Relaxed structures from a DFT study of an adlayer of CH on Si-terminated NbSi2(10-12)

They can include metastable forms and reference structures, such as a clean host or a free molecule. Learned potentials proposed many of the starting structures, and made any amorphous part.

A slab (Nb27Si60), relaxed in rev-vdW-DF2 with the first 45 atoms held:
87
Lattice="14.3393 0 0 -4.658 10.7008 0 0 0 22.5" pbc="T T F"
Si 10.837 1.617 6
Si 6.56 2.243 6.037
Si -0.275 5.184 6
Si 9.787 5.81 6.037
Si 2.952 8.751 6
Si -1.325 9.377 6.037
Si 13.782 0.504 6.487
Si 2.67 4.071 6.487
Si 5.897 7.638 6.487
Nb 8.364 0.541 6.881
Si 4.105 1.081 6.863
Nb 11.592 4.108 6.881
Si 7.332 4.648 6.863
Nb 0.479 7.674 6.881
Si 10.559 8.215 6.863
Nb 0.284 2.986 7.313
Nb 3.511 6.553 7.313
Nb 6.738 10.12 7.313
Nb 1.702 0.082 7.744
Nb 4.929 3.648 7.744
Nb 8.156 7.215 7.744
Si 9.119 3.031 7.763
Si -1.993 6.598 7.763
Si 1.234 10.165 7.763
Si 12.238 1.901 8.138
Si 1.126 5.468 8.138
Si 4.353 9.035 8.138
Si 6.803 2.023 8.588
Si 2.526 2.649 8.626
Si 10.03 5.59 8.588
Si 5.753 6.216 8.626
Si -1.082 9.157 8.588
Si 8.981 9.783 8.626
Si 9.748 0.911 9.076
Si -1.364 4.478 9.076
Si 1.863 8.045 9.076
Nb 4.331 0.947 9.47
Si 0.071 1.487 9.451
Nb 7.558 4.514 9.47
Si 3.298 5.054 9.451
Nb 10.785 8.081 9.47
Si 6.525 8.621 9.451
Nb 10.589 3.393 9.901
Nb -0.523 6.96 9.901
Nb 2.704 10.526 9.901
Nb 12.006 0.494 10.309
Si 5.085 3.424 10.323
Nb 0.894 4.061 10.309
Si 8.312 6.991 10.323
Nb 4.121 7.628 10.309
Si -2.8 10.558 10.323
Si 8.221 2.304 10.712
Si 11.448 5.871 10.712
Si 0.336 9.438 10.711
Si 12.836 3.07 11.182
Si 1.723 6.637 11.181
Si 4.951 10.204 11.182
Si 2.725 2.431 11.256
Si 5.952 5.998 11.256
Si 9.179 9.564 11.256
Si 5.708 1.325 11.709
Si 8.936 4.892 11.709
Si -2.177 8.46 11.709
Nb 0.31 1.383 12.036
Nb 3.536 4.951 12.035
Nb 6.764 8.518 12.035
Si 10.462 1.902 12.216
Si -0.651 5.469 12.216
Si 2.577 9.036 12.216
Nb 3.357 0.204 12.409
Nb 6.585 3.771 12.409
Nb 9.812 7.338 12.409
Si 12.268 0.227 12.945
Nb 7.966 0.887 12.866
Si 1.155 3.793 12.945
Nb 11.194 4.454 12.866
Si 4.382 7.361 12.945
Nb 0.081 8.021 12.866
Si 4.204 2.638 13.206
Si 7.432 6.204 13.206
Si -3.681 9.771 13.206
Si 12.811 2.602 13.576
Si 8.919 3.297 13.605
Si 1.699 6.169 13.576
Si -2.193 6.864 13.605
Si 4.926 9.736 13.576
Si 1.034 10.431 13.605
